Simulation summary

Mo(110) with 0.5 ML O in threefold hollows, (2×1), one impact of a neutral 50 eV Ar atom, incident at 55° from the normal, on a line that passes 1.28 Å from O 1.1 Å above the top and 1.56 Å from Mo at the top, slab at 0 K, depths below the host's highest atom, negative above it; r²SCAN molecular dynamics (remark: one trajectory, not a mean); slab kinetic energy at 26.8 fs 4.66 eV; slab kinetic energy at 31.5 fs 3.48 eV; slab kinetic energy at 50.7 fs 7.63 eV; slab kinetic energy at 61.7 fs 11.43 eV; slab kinetic energy at 80.2 fs 12.20 eV; slab kinetic energy at 104 fs 9.52 eV
Cl-Si(100)(2×1) with one Si-Cl bond on each dimer atom, one impact of a neutral 25 eV He atom, normal incidence, aimed 0.1 Å from the highest Si atom, on a line passing 0.75 Å from an Cl 1.9 Å above the top and 0.10 Å from an Si at the top, slab at 0 K, depths below the host's highest atom, negative above it; r²SCAN molecular dynamics (remark: one trajectory, not a mean); slab kinetic energy at 13.4 fs 2.95 eV; slab kinetic energy at 15.9 fs 3.51 eV; slab kinetic energy at 26.3 fs 5.22 eV; slab kinetic energy at 29.4 fs 7.10 eV; slab kinetic energy at 38.7 fs 9.10 eV; slab kinetic energy at 49.1 fs 8.11 eV
bare TiN(100), one impact of a neutral 50 eV Ar atom, incident at 55° from the normal, on a line that passes 1.00 Å from N at the top and 0.68 Å from Ti 0.2 Å below the top, slab at 0 K, depths below the host's highest atom, negative above it; r²SCAN molecular dynamics (remark: one trajectory, not a mean); slab kinetic energy at 135 fs 11.90 eV; slab kinetic energy at 344.4 fs 6.22 eV
Cl/Si0.5Ge0.5(100)-(2×1) at a coverage of 1 Cl per dimer atom, one impact of a neutral 50 eV Ar atom, incidence at 55° to the normal, projectile path 1.64 Å from Cl raised 2.0 Å above the top and 1.44 Å from Cl raised 1.9 Å above the top, 0 K slab, depths from the highest atom of the host, negative above it; r²SCAN molecular dynamics (remark: one trajectory, not a mean); slab kinetic energy at 26.8 fs 2.70 eV; slab kinetic energy at 31.2 fs 2.24 eV; slab kinetic energy at 38.9 fs 6.46 eV; slab kinetic energy at 46.4 fs 15.21 eV; slab kinetic energy at 63.3 fs 17.90 eV; slab kinetic energy at 81.2 fs 17.57 eV
bare W(110), one impact of a neutral 75 eV Ar atom, incident along the normal, on a line that passes 0.87 Å from W at the top and 0.84 Å from W 2.1 Å below the top, slab at 0 K, depths below the host's highest atom, negative above it; r²SCAN molecular dynamics (remark: one trajectory, not a mean); slab kinetic energy at 113.4 fs 16.71 eV; slab kinetic energy at 700 fs 6.33 eV
pristine monoclinic HfO2(-111), one impact of a neutral 50 eV Kr atom, along the surface normal, aiming point 0.1 Å from the uppermost Hf atom, trajectory missing O at the top by 1.69 Å and Hf 0.9 Å below the top by 0.10 Å, 0 K slab, depth d > 0 below the host's highest atom, d < 0 above it; r²SCAN molecular dynamics (remark: one trajectory, not a mean); slab kinetic energy at 1.2 fs 0.00 eV; slab kinetic energy at 7.3 fs 0.00 eV; slab kinetic energy at 13.3 fs 0.00 eV; slab kinetic energy at 19.4 fs 0.04 eV; slab kinetic energy at 25.7 fs 0.45 eV; slab kinetic energy at 33.2 fs 11.21 eV